DFT results

PBEsol run on Lu2NiIn2Sn4 (Cmmm, No. 65), (041)-oriented surface, treated as non-magnetic finished: E_surf = 1.02 J m⁻²
r2SCAN run on CuNi9O10 (P-1), (2-21) surface finished: E_surf = 1.07 J m⁻²